With DFT-PBE, we obtain for Co2PBr (space group P-6m2, no. 187) (-1.5% (0001) biaxial strain) a mean Fermi velocity of 2.136 10⁵ m/s, an energy relative to the unstrained cell of 4.689 meV/atom and a mean in-plane stress, positive in tension of -3.497 GPa.
With PET-MAD-S 1.6 (machine-learned potential), we obtain for Cs2AgSbBr6 (space group P4/mmm, no. 123) (P4/mmm ordering, 67% unlike pairs) a volume of 35.6 Å³/atom.